First-principles data

Compound, Space group, System, Theory, Remark, Result
Ti3SrBa2O9, #99, "neutral oxygen monovacancy (site 5 of 6), 30-atom supercell", PBE, "doubtful: the moment doesn't fit the electron count, so bands are partly filled on this k-mesh", total spin moment per cell 1.712 μB; largest local spin magnetic moment μ_spin 0.270 μB
GeHf4SnN8, #6, -, HSE06, -, calculated energy gap 2.30 eV
AlGa, #12, -, PET-OMAD-S (machine-learned potential), -, mean atomic volume 16.7 Å^3/atom
W3Pd3Si2Ge, P-6, -, LDA, -, mean density of states in a window of roughly ±0.4 eV centred on E_F 0.623 states/eV per atom; ΔE_mix vs. P-62m WPdGe and P-62m WPdSi -0.068 meV/atom
La2PtAuAl6, Cm, -, PBEsol, -, shortest interatomic contact 2.444 Å
FeB-type NiY (010) surface, #62, 8.1 Å thick film, revPBE, -, electron work function 3.25 eV
InBi2SbTe6, #8, -, r²SCAN+D3(BJ), -, calculated energy gap 0.17 eV
B2AsSb (11-20) surface, #160, 7.2 Å thick film, HSE06@PBE, -, EA 4.21 eV
Sb2SeTe2, #160, "2D form, layer count 2", r²SCAN+D4, doubtful, EA 4.07 eV
L12 Pd3Au, -, -, PBEsol, -, mean density of states in a window of roughly ±0.2 eV centred on E_F 1.256 states/eV per atom; ⟨v_F⟩ 2.962 10⁵ m/s
Ni3CoSi8, #221, "neutral native cobalt interstitial, 24-atom supercell", PBE, -, maximum change in position of a host atom 2.663 Å
GaFe2As (100) surface, #4, 9.1 Å thick film, LDA, doubtful, mean nearest-neighbour (NN) spacing 2.310 Å; separation of the film's two opposite outermost atomic planes 8.761 Å; shortest interatomic contact 2.259 Å